Simulation summary

Calculations on monoclinic Br4CsOPa [C2/m, monoclinic] with r2SCAN+rVV10 yield an electrons per atom (filled shells, O 2p) of 4.4, a band centre from the valence band top (filled shells, O 2p) of -3.10 eV, an electrons per atom (filled shells, Br 4p) of 5.3 and a band centre from the valence band top (filled shells, Br 4p) of -1.09 eV. Calculations on trigonal bismuth tin iridium oxide BiSnIrO6 [P-31c, trigonal] with r2SCAN meta-GGA yield an electrons per atom (filled shells, Sn 5p) of 0.8, a band centre from the Fermi level (filled shells, Sn 5p) of -5.26 eV, an electrons per atom (filled shells, Ir 5d) of 6.4, a band centre from the Fermi level (filled shells, Ir 5d) of -4.32 eV, an electrons per atom (filled shells, O 2p) of 4.9 and a band centre from the Fermi level (filled shells, O 2p) of -4.00 eV. With r2SCAN meta-GGA, we obtain for orthorhombic lithium copper fluoride LiCu5F12 [Cmmm, orthorhombic] an electrons per atom (filled shells, Cu 3d) of 9.0, a band centre from the Fermi level (filled shells, Cu 3d) of -2.77 eV, an electrons per atom (filled shells, F 2p) of 5.7 and a band centre from the Fermi level (filled shells, F 2p) of -4.41 eV. Calculations on orthorhombic yttrium niobium cobalt antimonide YNbCo2Sb2 [Pmn21, orthorhombic] with r2SCAN meta-GGA yield an electrons per atom (filled shells, Sb 5s) of 1.5, a band centre from the valence band top (filled shells, Sb 5s) of -9.88 eV, an electrons per atom (filled shells, Sb 5p) of 3.6 and a band centre from the valence band top (filled shells, Sb 5p) of -3.31 eV.